According to MACE-MPA-0 (machine-learned potential), TaTi₂C₂ (space group P6₃/mmc) has a lowest zone-center optical phonon frequency (negative if imaginary) of -54.22 cm^-1.

At the PBEsol level, Rh₅Zn₄Al (space group P4/mmm) shows a c33 of 284.5 GPa, a c44 of 119.9 GPa, a Voigt-Reuss-Hill Poisson ratio ν_VRH of 0.301, an isotropic aggregate V_P of 5.671 km/s, an isotropic aggregate V_S of 3.023 km/s and an elastic-constant Debye temperature T_D of 426.4 K.

At the rVV10 level, C10H12Cl2AgN4O2 (space group P-1) (at 6 GPa) shows a theoretical VBM–CBM gap of 0.00 eV.

According to PBEsol+D3, PbZnTe₂ (space group P3m1) has a CBM effective mass of 0.48 m_e.

At the PET-MAD-S 1.6 (machine-learned potential) level, Mg₂PSb₃ (space group Cmc2₁) shows an isotropic shear modulus μ (Hill approximation) of 10.24 GPa, an isotropic Young's modulus in the Voigt–Reuss–Hill (VRH) scheme of 27.97 GPa, a Voigt-Reuss-Hill Poisson ratio ν_VRH of 0.365, an isotropic aggregate V_P of 3.483 km/s, an isotropic aggregate V_S of 1.605 km/s and an elastic-constant Debye temperature T_D of 171.4 K.

At the r²SCAN level, Mg₂Pb₂ZnSe₅ (space group Imm2) (remark: doubtful) shows a harmonic mean of the directional hole effective masses of 0.610 m_e.

According to GFN1-xTB (tight binding), ZrTi₇N₄ (space group Amm2) (+2.4% uniaxial strain along [100]) has a strain energy of 4.894 meV per atom and a longitudinal stress in uniaxial tension (+) or compression (−) of 4.578 GPa.

According to PBEsol, HoBi₂O₄Cl (space group P4/mmm) has an E_form of -2.05 eV atom⁻¹.

At the HSE06 level, Cs₂CoSeSF (space group Cm) (-1% uniaxial strain along [11-20]) shows an a of 6.433 Å, a unit-cell parameter b of 3.737 Å, a c-axis length of 11.55 Å, a crystallographic density D_x of 5.441 g/cc, a mean nearest-neighbour (NN) spacing of 2.657 Å and a minimum first-shell coordination distance d_min of Co of 2.397 Å.

According to WC, Li₂PtH₆ (space group Fm3̄m) has a theoretical E_g^dir of 4.397 eV.

At the LDA level, SiTe₂ (space group I4/mcm) (at 1.5 GPa) shows an electronic density of states near the Fermi level (within about 0.2 eV) of 0.457 states/eV per atom.

At the HSE06 level, dolomite-type MgCdC₂O₆ (space group R3̄) (-4.5% uniaxial strain along [11-20], other dimensions held) shows a theoretical E_g^dir of 6.726 eV.